Calculations on Th3Tl5 [Cmcm] with r²SCAN yield an interband contribution to ε$_{2}$ at 0.5 eV of 69, an interband contribution to ε$_{2}$ at 0.75 eV of 51, an interband contribution to ε$_{2}$ at 1 eV of 47, an interband contribution to ε$_{2}$ at 1.25 eV of 39, an interband contribution to ε$_{2}$ at 1.5 eV of 31 and an interband contribution to ε$_{2}$ at 2 eV of 26. Calculations on Li$_{3}$CuFe$_{2}$O$_{6}$ (lithium copper iron oxide) [C2/m] with r2SCAN+U yield a first-neighbor distance r(Cu–O) of 2.01 Å, a first-neighbor distance r(Fe–O) of 2.02 Å and a first-neighbor distance r(Li–O) of 2.07 Å. Calculations on the Ta-Nb-Mo compound TaNbMo [Fmm2] with r²SCAN yield an unscreened Drude plasma energy of 7.64 eV, a minimum unscreened plasma energy over polarizations of 7.08 eV, an energy of the lowest-lying plasmon of 23.01 eV, a plasmonic quality factor −ε$_{1}$/ε$_{2}$ at 633 nm of 0.15, a fraction of incident sunlight absorbed by an opaque specimen of 32 % and a T$_{lum}$ (film thickness 10 nm) of 18 %. Calculations on Na$_{3}$Y$_{3}$NpS$_{8}$ (sodium yttrium neptunium sulfide) [R$\bar{3}$m] with r²SCAN yield a first-neighbor distance r(Np–S) of 2.70 Å, a first-neighbor distance r(Y–S) of 2.75 Å and a first-neighbor distance r(Na–S) of 2.93 Å.